Relaxed structures from a DFT study of a Ga vacancy near the interface of pseudomorphic Al0.25Ga0.75N on GaN(0001)

They can include metastable forms and reference structures, such as a clean host or a free molecule. Learned potentials proposed many of the starting structures, and made any amorphous part.

A periodic cell (Al20Ga139N160, charge +1, net moment 2 μB), relaxed in r2SCAN:
319
Lattice="12.7344 0 0 0 11.0283 0 0 0 25.7721" pbc="T T T"
N 3.181 1.841 0.671
N 6.365 1.843 0.716
N 9.55 1.841 0.67
N 12.733 1.843 0.716
N 1.588 4.597 0.717
N 4.774 4.598 0.717
N 7.956 4.598 0.712
N 11.143 4.598 0.715
N 3.181 7.357 0.717
N 6.366 7.355 0.667
N 9.549 7.357 0.712
N 12.733 7.355 0.67
N 1.591 10.112 0.716
N 4.771 10.111 0.716
N 7.959 10.111 0.714
N 11.139 10.111 0.715
Ga 1.595 0.925 1.345
Ga 4.768 0.925 1.344
Ga 7.962 0.925 1.341
Ga 11.136 0.925 1.343
Ga 3.181 3.673 1.345
Ga 9.549 3.674 1.341
Ga 1.584 6.439 1.345
Ga 4.779 6.44 1.343
Ga 7.952 6.439 1.342
Ga 11.146 6.44 1.343
Ga 6.365 9.187 1.342
Ga 12.733 9.187 1.344
Ga 6.366 3.68 1.353
Ga 12.733 3.679 1.356
Ga 3.181 9.194 1.357
Ga 9.549 9.193 1.353
N 1.593 0.923 3.298
N 4.771 0.924 3.296
N 7.96 0.924 3.293
N 11.141 0.924 3.295
N 0 3.68 3.304
N 3.181 3.678 3.297
N 6.366 3.68 3.302
N 9.55 3.678 3.294
N 1.589 6.438 3.298
N 4.775 6.439 3.296
N 7.956 6.439 3.295
N 11.144 6.439 3.295
N 0 9.192 3.297
N 3.182 9.194 3.305
N 6.365 9.192 3.295
N 9.55 9.194 3.302
Ga 0 1.841 3.935
Ga 3.182 1.842 3.939
Ga 6.366 1.841 3.93
Ga 9.551 1.841 3.933
Ga 1.592 4.6 3.938
Ga 4.773 4.6 3.932
Ga 7.959 4.599 3.931
Ga 11.142 4.6 3.931
Ga 0 7.356 3.938
Ga 3.182 7.355 3.935
Ga 6.366 7.356 3.935
Ga 9.551 7.355 3.932
Ga 1.59 10.114 3.937
Ga 4.774 10.113 3.933
Ga 7.957 10.114 3.93
Ga 11.144 10.113 3.933
N 0.002 1.843 5.89
N 3.183 1.844 5.892
N 6.366 1.841 5.884
N 9.553 1.841 5.885
N 1.593 4.601 5.894
N 4.773 4.601 5.886
N 7.96 4.598 5.886
N 11.146 4.6 5.885
N 0.003 7.357 5.892
N 3.182 7.356 5.891
N 6.366 7.357 5.888
N 9.553 7.356 5.886
N 1.592 10.114 5.893
N 4.774 10.114 5.888
N 7.959 10.115 5.884
N 11.146 10.114 5.887
Ga 1.592 0.924 6.526
Ga 4.775 0.923 6.521
Ga 7.959 0.925 6.517
Ga 11.144 0.923 6.521
Ga 0.001 3.681 6.526
Ga 3.184 3.682 6.527
Ga 6.364 3.68 6.516
Ga 9.555 3.68 6.515
Ga 1.593 6.438 6.53
Ga 4.774 6.437 6.521
Ga 7.96 6.438 6.517
Ga 11.145 6.437 6.52
Ga 0.001 9.194 6.526
Ga 3.183 9.194 6.527
Ga 6.367 9.197 6.518
Ga 9.552 9.197 6.517
N 1.593 0.924 8.483
N 4.774 0.924 8.477
N 7.96 0.929 8.471
N 11.146 0.923 8.476
N 0.002 3.682 8.486
N 3.185 3.683 8.486
N 6.36 3.68 8.471
N 9.56 3.68 8.467
N 1.594 6.439 8.491
N 4.774 6.439 8.478
N 7.961 6.438 8.473
N 11.148 6.438 8.476
N 0.002 9.193 8.484
N 3.184 9.192 8.488
N 6.368 9.2 8.473
N 9.552 9.2 8.473
Ga 0 1.842 9.114
Ga 3.186 1.844 9.113
Ga 6.366 1.843 9.106
Ga 9.554 1.843 9.103
Ga 1.595 4.6 9.118
Ga 4.777 4.605 9.117
Ga 7.962 4.589 9.084
Ga 11.143 4.604 9.114
Ga 0 7.356 9.118
Ga 3.188 7.354 9.123
Ga 6.366 7.361 9.096
Ga 9.557 7.36 9.095
Ga 1.592 10.114 9.115
Ga 4.777 10.117 9.11
Ga 7.96 10.121 9.101
Ga 11.145 10.116 9.11
N 7.964 4.575 11.028
N 9.557 7.362 11.05
N 0.001 1.841 11.075
N 3.186 1.845 11.071
N 6.364 1.842 11.062
N 9.557 1.843 11.056
N 1.597 4.601 11.081
N 4.777 4.614 11.083
N 11.143 4.611 11.078
N -0.001 7.354 11.085
N 3.194 7.351 11.094
N 6.371 7.365 11.05
N 1.591 10.114 11.076
N 4.777 10.117 11.069
N 7.959 10.128 11.058
N 11.147 10.115 11.069
Ga 7.966 6.409 11.626
Ga 1.595 0.926 11.704
Ga 4.779 0.926 11.706
Ga 7.962 0.939 11.697
Ga 11.138 0.924 11.704
Ga -0.001 3.681 11.694
Ga 3.189 3.681 11.707
Ga 6.374 3.68 11.688
Ga 9.549 3.677 11.698
Ga 1.593 6.437 11.711
Ga 4.802 6.45 11.72
Ga 11.131 6.447 11.711
Ga -0.001 9.197 11.706
Ga 3.187 9.199 11.695
Ga 6.376 9.204 11.687
Ga 9.545 9.202 11.68
N 7.942 6.382 13.54
N 6.364 3.683 13.63
N 9.531 9.203 13.631
N 1.624 0.938 13.67
N 4.748 0.934 13.671
N 11.109 0.932 13.671
N 7.99 0.978 13.653
N 3.191 3.649 13.678
N 9.561 3.645 13.652
N 0 3.68 13.651
N 1.565 6.456 13.687
N 4.867 6.487 13.735
N 11.135 6.475 13.713
N 3.187 9.194 13.652
N 6.387 9.174 13.651
N 12.731 9.158 13.676
Ga 9.449 7.344 14.228
Al 6.51 7.361 14.198
Al 3.189 1.834 14.263
Ga 12.73 1.831 14.273
Ga 6.364 1.86 14.286
Al 9.555 1.858 14.272
Ga 1.594 4.591 14.277
Ga 4.796 4.602 14.265
Ga 7.962 4.592 14.322
Ga 11.131 4.594 14.259
Ga 3.204 7.36 14.262
Al 12.721 7.36 14.255
Ga 1.591 10.11 14.279
Ga 4.791 10.105 14.272
Ga 11.125 10.102 14.272
Ga 7.959 10.169 14.28
N 7.272 7.668 15.963
N 8.652 7.711 16.033
N 3.18 1.808 16.163
N 12.732 1.837 16.238
N 6.315 1.906 16.243
N 9.587 1.867 16.166
N 7.924 4.454 16.21
N 1.559 4.563 16.247
N 4.795 4.57 16.236
N 11.187 4.552 16.23
N 3.196 7.384 16.24
N 12.719 7.353 16.166
N 4.775 10.042 16.239
N 11.064 10.036 16.238
N 1.619 10.065 16.244
N 7.971 10.316 16.237
Ga 1.594 0.898 16.846
Ga 4.78 0.905 16.845
Ga 11.115 0.906 16.842
Al 0.011 3.622 16.842
Ga 3.167 3.616 16.85
Al 6.388 3.704 16.848
Ga 9.514 3.702 16.847
Ga 1.585 6.417 16.85
Al 9.411 9.305 16.844
Ga 7.956 1.067 16.855
Ga 11.374 6.268 16.939
Al 3.196 9.194 16.852
Ga 12.71 9.196 16.857
Ga 6.47 9.272 16.853
Ga 4.56 6.278 16.954
N 6.353 3.673 18.744
N 12.729 3.675 18.731
N 3.178 9.191 18.737
N 9.533 9.201 18.718
N 1.62 0.937 18.801
N 4.735 0.933 18.802
N 11.105 0.932 18.8
N 7.986 0.967 18.818
N 3.181 3.637 18.803
N 9.558 3.634 18.809
N 1.552 6.453 18.799
N 4.795 6.454 18.811
N 11.173 6.456 18.801
N 6.368 9.164 18.794
N 12.727 9.154 18.805
N 7.92 6.437 19.015
Al 3.179 1.831 19.414
Ga 6.356 1.846 19.423
Al 9.552 1.84 19.418
Ga 12.728 1.836 19.414
Ga 1.581 4.583 19.42
Ga 4.787 4.562 19.444
Ga 7.952 4.561 19.401
Ga 11.135 4.563 19.437
Al 0.008 7.371 19.43
Ga 3.158 7.382 19.44
Al 6.349 7.378 19.404
Ga 9.541 7.38 19.391
Ga 1.591 10.113 19.418
Ga 4.765 10.112 19.415
Ga 7.957 10.134 19.423
Ga 11.127 10.109 19.412
N 3.179 1.839 21.298
N 9.553 1.839 21.303
N 6.351 7.361 21.294
N 12.732 7.353 21.3
N 6.358 1.877 21.376
N 12.731 1.877 21.366
N 1.555 4.577 21.367
N 4.802 4.579 21.379
N 7.923 4.565 21.375
N 11.174 4.58 21.374
N 3.176 7.391 21.375
N 9.556 7.397 21.356
N 1.62 10.091 21.368
N 4.737 10.091 21.366
N 7.988 10.096 21.369
N 11.105 10.091 21.364
Ga 1.594 0.925 21.981
Ga 4.763 0.924 21.984
Ga 7.963 0.93 21.982
Ga 11.133 0.923 21.982
Ga 3.176 3.666 21.986
Al 6.365 3.674 21.987
Ga 9.546 3.667 21.986
Al 12.732 3.675 21.983
Ga 1.578 6.434 21.989
Ga 4.777 6.439 21.988
Ga 7.948 6.435 21.96
Ga 11.144 6.441 21.983
Al 3.179 9.196 21.985
Ga 6.363 9.19 21.982
Al 9.547 9.196 21.978
Ga 12.729 9.188 21.983
N 1.623 0.941 23.93
N 4.736 0.94 23.933
N 7.991 0.943 23.932
N 11.106 0.94 23.931
N 3.179 3.638 23.933
N 9.55 3.639 23.934
N 6.362 3.679 23.872
N 12.732 3.678 23.869
N 1.553 6.455 23.933
N 4.806 6.456 23.933
N 7.921 6.457 23.918
N 11.174 6.456 23.93
N 3.18 9.192 23.869
N 6.364 9.153 23.93
N 9.547 9.193 23.864
N 12.731 9.152 23.93
Ga 6.364 1.844 24.541
Al 9.549 1.84 24.548
Ga 12.732 1.844 24.541
Ga 1.584 4.594 24.544
Ga 4.776 4.595 24.543
Ga 7.952 4.598 24.536
Ga 11.145 4.595 24.541
Ga 3.18 7.36 24.543
Al 6.367 7.355 24.545
Ga 9.545 7.359 24.536
Al 12.731 7.355 24.549
Ga 1.592 10.11 24.541
Ga 4.768 10.109 24.542
Ga 7.961 10.11 24.538
Ga 11.135 10.109 24.54
Al 3.18 1.839 24.55

A periodic cell (Al20Ga139N160, charge +4, net moment 1 μB), relaxed in r2SCAN:
319
Lattice="12.7344 0 0 0 11.0283 0 0 0 25.7721" pbc="T T T"
N 3.176 1.839 0.677
N 6.361 1.841 0.723
N 9.543 1.84 0.676
N 12.725 1.841 0.721
N 1.582 4.595 0.722
N 4.77 4.596 0.718
N 7.95 4.598 0.715
N 11.135 4.598 0.716
N 3.176 7.354 0.718
N 6.362 7.352 0.667
N 9.54 7.353 0.712
N 12.722 7.352 0.67
N 1.584 10.109 0.722
N 4.768 10.108 0.719
N 7.954 10.107 0.712
N 11.13 10.107 0.715
Ga 1.59 0.923 1.354
Ga 4.762 0.922 1.354
Ga 7.957 0.921 1.353
Ga 11.13 0.921 1.352
Ga 3.176 3.671 1.353
Ga 6.36 3.678 1.364
Ga 9.543 3.672 1.353
Ga 12.726 3.677 1.365
Ga 1.577 6.438 1.351
Ga 4.774 6.438 1.351
Ga 7.946 6.438 1.355
Ga 11.139 6.438 1.353
Ga 3.176 9.191 1.363
Ga 6.361 9.183 1.351
Ga 9.542 9.19 1.363
Ga 12.725 9.184 1.351
N 1.592 0.919 3.303
N 4.772 0.919 3.303
N 7.958 0.917 3.302
N 11.138 0.917 3.302
N 3.182 3.674 3.302
N 6.366 3.676 3.309
N 9.548 3.674 3.303
N 12.731 3.676 3.31
N 1.587 6.435 3.301
N 4.776 6.435 3.301
N 7.955 6.434 3.304
N 11.14 6.435 3.303
N 3.182 9.19 3.308
N 6.366 9.186 3.301
N 9.548 9.188 3.309
N 12.731 9.187 3.302
Ga 3.182 1.838 3.941
Ga 6.365 1.836 3.937
Ga 9.549 1.836 3.938
Ga 12.733 1.836 3.936
Ga 1.592 4.595 3.936
Ga 4.773 4.596 3.937
Ga 7.957 4.596 3.94
Ga 11.14 4.596 3.939
Ga 3.182 7.351 3.936
Ga 6.365 7.351 3.943
Ga 9.549 7.351 3.942
Ga 12.732 7.351 3.942
Ga 1.59 10.108 3.937
Ga 4.774 10.108 3.937
Ga 7.956 10.107 3.939
Ga 11.141 10.107 3.938
N 0.005 1.835 5.892
N 3.189 1.836 5.896
N 6.37 1.835 5.894
N 9.554 1.835 5.894
N 1.598 4.593 5.893
N 4.779 4.594 5.893
N 7.962 4.595 5.899
N 11.147 4.595 5.897
N 0.004 7.349 5.9
N 6.373 7.35 5.901
N 9.555 7.35 5.902
N 3.189 7.35 5.893
N 1.597 10.106 5.894
N 4.78 10.106 5.894
N 7.963 10.106 5.898
N 11.145 10.105 5.897
Ga 1.598 0.916 6.518
Ga 4.779 0.915 6.521
Ga 7.962 0.917 6.518
Ga 11.148 0.917 6.516
Ga 0.008 3.673 6.515
Ga 3.19 3.674 6.52
Ga 6.368 3.673 6.519
Ga 9.555 3.672 6.515
Ga 1.601 6.43 6.519
Ga 4.779 6.43 6.52
Ga 7.964 6.431 6.525
Ga 11.148 6.431 6.523
Ga 0.007 9.189 6.517
Ga 3.189 9.187 6.522
Ga 6.37 9.189 6.52
Ga 9.554 9.188 6.525
N 1.603 0.915 8.481
N 4.783 0.912 8.485
N 7.966 0.915 8.483
N 11.153 0.916 8.48
N 0.015 3.671 8.481
N 3.196 3.674 8.485
N 6.372 3.672 8.486
N 9.56 3.669 8.48
N 1.609 6.429 8.484
N 4.786 6.43 8.484
N 7.97 6.43 8.501
N 11.153 6.431 8.498
N 0.013 9.188 8.482
N 3.196 9.184 8.491
N 6.374 9.187 8.487
N 9.558 9.186 8.504
Ga 0.014 1.832 9.096
Ga 3.194 1.836 9.1
Ga 6.372 1.832 9.099
Ga 9.56 1.829 9.093
Ga 1.607 4.592 9.101
Ga 4.782 4.596 9.107
Ga 7.968 4.581 9.089
Ga 11.156 4.581 9.086
Ga 3.2 7.346 9.11
Ga 9.562 7.347 9.103
Ga 0.024 7.352 9.089
Ga 6.369 7.352 9.096
Ga 1.606 10.108 9.1
Ga 4.785 10.106 9.109
Ga 7.958 10.11 9.1
Ga 11.161 10.111 9.092
N 0.018 1.828 11.067
N 3.199 1.836 11.067
N 6.375 1.83 11.07
N 9.564 1.827 11.062
N 1.613 4.594 11.072
N 4.787 4.604 11.084
N 7.973 4.575 11.067
N 11.162 4.577 11.062
N 3.212 7.343 11.088
N 9.568 7.343 11.133
N 0.035 7.352 11.065
N 6.376 7.352 11.075
N 1.608 10.105 11.071
N 4.796 10.101 11.086
N 7.956 10.111 11.084
N 11.167 10.111 11.071
Ga 7.937 6.401 11.632
Ga 11.206 6.404 11.624
Ga 9.564 9.229 11.632
Ga 1.613 0.914 11.685
Ga 4.783 0.914 11.689
Ga 7.967 0.928 11.685
Ga 11.161 0.924 11.683
Ga 0.03 3.662 11.67
Ga 3.2 3.67 11.692
Ga 6.368 3.664 11.672
Ga 9.569 3.659 11.671
Ga 1.623 6.426 11.693
Ga 4.799 6.433 11.72
Ga 0.025 9.189 11.684
Ga 3.197 9.186 11.683
Ga 6.374 9.179 11.709
N 9.578 3.629 13.648
N 0.026 3.669 13.635
N 6.376 3.672 13.634
N 3.198 9.183 13.647
N 1.64 0.93 13.66
N 4.756 0.928 13.667
N 7.999 0.94 13.667
N 11.127 0.93 13.662
N 3.206 3.642 13.67
N 1.594 6.449 13.674
N 7.953 6.421 13.676
N 11.217 6.431 13.666
N 4.871 6.464 13.733
N 6.39 9.128 13.716
N 0.015 9.15 13.665
N 9.561 9.201 13.663
Ga 9.582 7.334 13.821
Ga 0.025 1.828 14.247
Al 9.568 1.829 14.243
Ga 7.981 4.56 14.236
Ga 11.167 4.561 14.23
Al 0.041 7.358 14.236
Ga 11.178 10.114 14.247
Al 3.195 1.836 14.25
Ga 6.366 1.837 14.255
Ga 1.616 4.591 14.261
Ga 4.791 4.592 14.273
Al 6.445 7.338 14.303
Ga 3.218 7.354 14.27
Ga 1.611 10.11 14.264
Ga 4.779 10.106 14.259
Ga 7.954 10.129 14.254
N 0.022 7.364 16.147
N 3.179 1.841 16.155
N 9.571 1.824 16.156
N 0.023 1.86 16.218
N 6.338 1.874 16.229
N 7.934 4.331 16.156
N 11.194 4.541 16.212
N 1.568 4.583 16.234
N 4.807 4.591 16.246
N 3.235 7.393 16.243
N 1.623 10.082 16.233
N 4.734 10.088 16.23
N 7.959 10.144 16.229
N 11.125 10.089 16.22
N 6.551 7.312 16.359
Ga 1.612 0.91 16.842
Ga 4.74 0.932 16.838
Ga 7.939 1.008 16.838
Ga 11.179 0.96 16.837
Al 0.049 3.631 16.831
Ga 3.18 3.663 16.846
Al 6.318 3.66 16.839
Ga 9.581 3.65 16.837
Ga 1.658 6.428 16.843
Al 3.177 9.192 16.847
Ga 11.477 6.244 16.922
Ga 4.766 6.401 16.908
Ga 0.017 9.195 16.856
Ga 6.341 9.322 16.898
Al 9.532 9.576 16.938
N 7.751 7.046 17.04
N 7.739 6.878 18.306
N 6.332 3.688 18.726
N 12.717 3.684 18.717
N 3.158 9.197 18.733
N 9.537 9.238 18.723
N 1.612 0.945 18.794
N 11.114 0.938 18.785
N 4.71 0.958 18.79
N 7.979 0.961 18.793
N 3.166 3.648 18.797
N 9.559 3.629 18.785
N 1.522 6.457 18.787
N 4.736 6.451 18.827
N 11.143 6.453 18.762
N 6.318 9.232 18.811
N 12.719 9.157 18.796
Ga 9.562 7.413 19.332
Ga 6.321 1.813 19.432
Al 9.565 1.801 19.421
Ga 0.004 1.851 19.427
Al 3.155 1.855 19.422
Ga 1.572 4.597 19.424
Ga 11.148 4.567 19.447
Al 0 7.379 19.43
Ga 3.119 7.379 19.442
Al 6.193 7.45 19.399
Ga 1.584 10.123 19.428
Ga 11.167 10.13 19.446
Ga 4.698 10.151 19.444
Ga 7.936 4.274 19.498
Ga 4.736 4.596 19.452
Ga 7.921 10.148 19.456
N 6.354 7.357 21.244
N 3.166 1.844 21.298
N 9.537 1.845 21.29
N 7.909 4.578 21.348
N 9.507 7.385 21.262
N 12.707 7.356 21.291
N 6.351 1.883 21.364
N 12.717 1.882 21.364
N 1.54 4.583 21.363
N 4.788 4.58 21.377
N 11.16 4.582 21.363
N 3.157 7.398 21.374
N 1.603 10.096 21.367
N 4.719 10.099 21.374
N 7.972 10.102 21.369
N 11.092 10.093 21.366
Ga 1.583 0.928 21.997
Ga 4.742 0.931 22.005
Ga 7.952 0.936 22.004
Ga 11.126 0.928 22.001
Ga 3.157 3.669 22.001
Al 6.325 3.674 22.008
Ga 9.559 3.661 22.012
Al 12.728 3.678 21.995
Ga 1.562 6.437 22.001
Ga 4.755 6.442 21.99
Ga 11.125 6.444 21.976
Ga 7.925 6.454 21.965
Al 3.158 9.198 22.001
Ga 6.343 9.193 21.991
Al 9.53 9.194 21.97
Ga 12.722 9.187 22
N 9.536 9.181 23.845
N 1.613 0.943 23.934
N 4.729 0.944 23.938
N 7.982 0.941 23.934
N 11.093 0.94 23.933
N 3.169 3.64 23.936
N 9.536 3.639 23.932
N 6.357 3.679 23.872
N 12.719 3.679 23.87
N 1.539 6.455 23.934
N 4.798 6.459 23.923
N 7.91 6.455 23.897
N 11.153 6.46 23.91
N 6.353 9.149 23.922
N 3.168 9.195 23.875
N 12.72 9.152 23.932
Ga 9.534 7.358 24.548
Ga 7.952 10.104 24.546
Ga 11.122 10.104 24.548
Al 3.17 1.841 24.564
Ga 6.355 1.844 24.56
Al 9.539 1.837 24.565
Ga 12.722 1.845 24.556
Ga 1.573 4.595 24.557
Ga 4.764 4.598 24.554
Ga 7.941 4.598 24.552
Ga 11.137 4.599 24.552
Ga 3.168 7.362 24.552
Al 6.354 7.354 24.553
Al 12.717 7.355 24.555
Ga 1.582 10.111 24.557
Ga 4.756 10.109 24.554

A periodic cell (Al20Ga139N160, charge +2, net moment 1 μB), relaxed in r2SCAN:
319
Lattice="12.7344 0 0 0 11.0283 0 0 0 25.7721" pbc="T T T"
N 3.175 1.846 0.671
N 12.725 1.848 0.715
N 6.36 1.852 0.709
N 9.542 1.851 0.662
N 1.581 4.602 0.715
N 4.771 4.602 0.706
N 7.949 4.606 0.706
N 11.133 4.604 0.704
N 3.175 7.361 0.714
N 6.361 7.36 0.663
N 9.54 7.362 0.709
N 12.722 7.359 0.667
N 1.583 10.116 0.718
N 4.767 10.117 0.715
N 7.954 10.117 0.709
N 11.13 10.116 0.711
Ga 1.589 0.93 1.345
Ga 4.764 0.931 1.341
Ga 7.957 0.932 1.337
Ga 11.127 0.931 1.34
Ga 3.177 3.679 1.34
Ga 9.542 3.681 1.34
Ga 1.577 6.444 1.342
Ga 4.774 6.443 1.34
Ga 7.945 6.445 1.342
Ga 11.137 6.443 1.341
Ga 6.36 9.192 1.341
Ga 12.724 9.191 1.343
Ga 6.36 3.686 1.352
Ga 12.724 3.685 1.352
Ga 3.176 9.198 1.355
Ga 9.542 9.198 1.353
N 1.591 0.923 3.298
N 4.772 0.923 3.295
N 7.958 0.922 3.292
N 11.137 0.922 3.295
N 3.182 3.678 3.294
N 6.366 3.68 3.302
N 9.548 3.678 3.295
N 12.73 3.68 3.302
N 1.587 6.438 3.297
N 4.776 6.437 3.294
N 7.955 6.437 3.296
N 11.14 6.437 3.296
N 3.182 9.193 3.304
N 6.365 9.19 3.296
N 9.548 9.192 3.304
N 12.731 9.19 3.298
Ga 3.183 1.841 3.935
Ga 6.365 1.84 3.93
Ga 9.548 1.84 3.932
Ga 12.732 1.839 3.93
Ga 1.591 4.598 3.93
Ga 4.773 4.598 3.931
Ga 7.957 4.599 3.933
Ga 11.14 4.598 3.932
Ga 3.183 7.354 3.931
Ga 6.365 7.354 3.936
Ga 9.549 7.354 3.935
Ga 12.732 7.354 3.937
Ga 1.59 10.112 3.932
Ga 4.774 10.112 3.932
Ga 7.956 10.112 3.932
Ga 11.14 10.111 3.933
N 0.004 1.834 5.888
N 3.188 1.836 5.891
N 6.37 1.834 5.889
N 9.553 1.834 5.889
N 1.598 4.593 5.889
N 4.779 4.593 5.888
N 7.962 4.594 5.892
N 11.146 4.594 5.892
N 0.004 7.348 5.896
N 3.189 7.349 5.89
N 6.372 7.349 5.894
N 9.555 7.349 5.896
N 1.597 10.105 5.891
N 4.779 10.105 5.89
N 7.963 10.105 5.892
N 11.145 10.105 5.893
Ga 1.597 0.915 6.519
Ga 4.779 0.914 6.521
Ga 7.961 0.915 6.519
Ga 11.147 0.916 6.516
Ga 0.007 3.672 6.516
Ga 3.189 3.673 6.521
Ga 6.368 3.672 6.519
Ga 9.554 3.672 6.515
Ga 1.6 6.429 6.521
Ga 4.779 6.429 6.521
Ga 7.963 6.43 6.524
Ga 11.146 6.43 6.524
Ga 0.006 9.188 6.519
Ga 3.189 9.185 6.524
Ga 6.37 9.188 6.521
Ga 9.553 9.187 6.525
N 1.603 0.91 8.48
N 4.783 0.906 8.482
N 7.965 0.909 8.481
N 11.152 0.911 8.478
N 0.014 3.666 8.479
N 3.196 3.669 8.483
N 6.371 3.667 8.482
N 9.56 3.664 8.476
N 1.609 6.425 8.484
N 4.786 6.425 8.482
N 7.969 6.425 8.493
N 11.152 6.426 8.494
N 0.012 9.183 8.482
N 3.196 9.179 8.49
N 6.375 9.181 8.484
N 9.557 9.181 8.499
Ga 0.013 1.826 9.104
Ga 3.195 1.83 9.107
Ga 6.372 1.828 9.107
Ga 9.559 1.825 9.101
Ga 1.607 4.586 9.108
Ga 4.784 4.592 9.117
Ga 7.967 4.578 9.099
Ga 11.154 4.577 9.095
Ga 0.022 7.346 9.098
Ga 3.201 7.34 9.12
Ga 6.371 7.346 9.106
Ga 9.559 7.341 9.113
Ga 1.605 10.102 9.108
Ga 4.787 10.1 9.119
Ga 7.957 10.104 9.11
Ga 11.159 10.104 9.101
N 0.016 1.818 11.069
N 3.199 1.826 11.067
N 6.375 1.821 11.068
N 9.563 1.819 11.061
N 1.612 4.585 11.074
N 4.787 4.597 11.084
N 7.973 4.568 11.062
N 11.16 4.569 11.063
N 0.034 7.342 11.067
N 3.215 7.333 11.092
N 6.379 7.341 11.074
N 9.566 7.332 11.122
N 1.608 10.095 11.074
N 4.799 10.09 11.089
N 7.956 10.099 11.087
N 11.164 10.1 11.073
Ga 11.2 6.397 11.64
Ga 9.562 9.213 11.649
Ga 1.612 0.906 11.698
Ga 4.786 0.904 11.705
Ga 7.966 0.919 11.701
Ga 11.156 0.914 11.697
Ga 0.026 3.654 11.683
Ga 3.203 3.661 11.704
Ga 6.373 3.656 11.693
Ga 9.563 3.653 11.695
Ga 1.625 6.417 11.707
Ga 4.806 6.425 11.742
Ga 7.936 6.387 11.666
Ga 0.022 9.18 11.699
Ga 3.2 9.176 11.7
Ga 6.376 9.162 11.733
N 9.578 3.616 13.649
N 0.025 3.656 13.639
N 6.375 3.66 13.63
N 1.639 0.917 13.665
N 4.755 0.911 13.669
N 7.999 0.927 13.668
N 11.125 0.912 13.666
N 3.204 3.628 13.671
N 1.597 6.438 13.68
N 7.953 6.403 13.678
N 11.216 6.422 13.668
N 4.88 6.455 13.742
N 0.013 9.138 13.672
N 6.392 9.106 13.729
N 3.2 9.17 13.655
N 9.559 9.183 13.666
Ga 9.572 7.313 13.86
Ga 11.159 4.547 14.25
Ga 0.019 1.815 14.264
Al 3.197 1.822 14.265
Ga 6.366 1.833 14.279
Al 9.565 1.822 14.265
Ga 7.977 4.532 14.344
Ga 1.616 4.576 14.277
Ga 4.8 4.576 14.29
Al 0.041 7.343 14.253
Ga 3.228 7.339 14.293
Ga 1.613 10.095 14.28
Ga 4.785 10.092 14.287
Ga 7.952 10.118 14.277
Ga 11.169 10.098 14.272
Al 6.464 7.314 14.367
N 0.015 1.839 16.227
N 3.177 1.823 16.162
N 6.323 1.845 16.234
N 9.58 1.801 16.16
N 7.925 4.404 16.204
N 11.196 4.53 16.213
N 1.568 4.565 16.241
N 4.807 4.567 16.245
N 0.023 7.345 16.158
N 11.103 10.047 16.237
N 1.621 10.065 16.243
N 4.739 10.067 16.246
N 7.956 10.134 16.235
N 3.252 7.373 16.257
N 6.579 7.311 16.418
Ga 1.61 0.9 16.85
Ga 7.941 1.001 16.837
Al 0.036 3.62 16.836
Ga 3.194 3.651 16.849
Al 6.38 3.666 16.814
Ga 9.513 3.669 16.818
Ga 4.751 0.913 16.852
Ga 11.153 0.939 16.85
Ga 11.457 6.23 16.935
Ga 1.668 6.413 16.852
Ga 4.829 6.381 16.912
Ga 0.008 9.179 16.866
Al 3.187 9.176 16.858
Ga 6.358 9.254 16.905
Al 9.498 9.493 16.949
N 7.847 7.024 17.106
N 7.797 6.653 18.507
N 6.325 3.691 18.712
N 12.715 3.688 18.721
N 3.161 9.201 18.743
N 9.531 9.24 18.747
N 1.608 0.946 18.802
N 4.716 0.962 18.804
N 7.975 0.967 18.793
N 11.096 0.953 18.799
N 3.159 3.65 18.802
N 9.535 3.665 18.779
N 1.526 6.462 18.795
N 4.759 6.462 18.836
N 11.138 6.472 18.772
N 6.325 9.223 18.831
N 12.715 9.166 18.806
Ga 7.912 4.609 19.28
Ga 9.5 7.399 19.343
Al 3.161 1.856 19.418
Ga 6.341 1.867 19.413
Al 9.532 1.861 19.406
Ga 12.726 1.855 19.421
Ga 1.569 4.598 19.42
Ga 4.752 4.595 19.426
Ga 11.123 4.573 19.424
Ga 3.142 7.377 19.435
Al 6.265 7.43 19.403
Al 12.725 7.382 19.428
Ga 1.585 10.123 19.427
Ga 11.146 10.139 19.443
Ga 4.72 10.151 19.44
Ga 7.917 10.16 19.451
N 3.163 1.854 21.299
N 9.533 1.862 21.286
N 7.903 4.63 21.263
N 6.349 7.375 21.269
N 9.515 7.404 21.289
N 12.709 7.367 21.294
N 6.352 1.898 21.359
N 12.716 1.892 21.365
N 1.538 4.592 21.365
N 4.784 4.593 21.367
N 11.159 4.596 21.355
N 3.157 7.408 21.376
N 1.603 10.105 21.372
N 4.718 10.112 21.381
N 7.972 10.116 21.376
N 11.092 10.108 21.372
Al 6.355 3.706 21.948
Ga 9.517 3.7 21.947
Ga 1.582 0.939 21.987
Ga 4.751 0.948 21.988
Ga 11.115 0.948 21.985
Ga 7.949 0.953 21.985
Ga 3.163 3.682 21.986
Al 12.718 3.691 21.982
Ga 1.563 6.448 21.989
Ga 4.76 6.452 21.976
Ga 7.927 6.458 21.957
Ga 11.12 6.456 21.964
Al 3.161 9.208 21.993
Ga 6.343 9.205 21.984
Al 9.529 9.205 21.966
Ga 12.718 9.199 21.991
N 6.363 3.696 23.84
N 9.536 9.196 23.85
N 1.612 0.953 23.933
N 4.729 0.957 23.932
N 7.981 0.954 23.927
N 11.092 0.953 23.928
N 3.169 3.65 23.931
N 9.529 3.656 23.9
N 12.717 3.69 23.864
N 1.539 6.465 23.931
N 4.798 6.469 23.921
N 7.91 6.469 23.903
N 11.155 6.47 23.909
N 3.168 9.204 23.874
N 6.353 9.163 23.926
N 12.719 9.162 23.932
Ga 6.356 1.864 24.534
Al 9.536 1.857 24.54
Ga 12.72 1.856 24.542
Ga 1.573 4.604 24.543
Ga 4.771 4.606 24.53
Ga 7.941 4.61 24.532
Ga 11.127 4.607 24.528
Ga 3.17 7.369 24.541
Al 6.354 7.365 24.542
Ga 9.534 7.369 24.536
Al 12.716 7.364 24.546
Ga 1.581 10.12 24.546
Ga 4.758 10.122 24.542
Ga 7.951 10.12 24.534
Ga 11.121 10.119 24.537
Al 3.171 1.852 24.55
